formula; theory; remark; excess energy of the Fe_Al–V_Al defect complex over the most favorable Fe state there [eV]
Fe diffusion along the Σ7(321)[-111] STGB in fcc Al; DFT-r2SCAN; "this method missed its lab check; metastable, as the host can rebuild around the defect"; 0.62